Calculated properties

Task: estimate the rSCAN result for TaNbN2 [C2/m] (+3% biaxial strain in the (001) plane).
Answer: calculated band gap 0.0 eV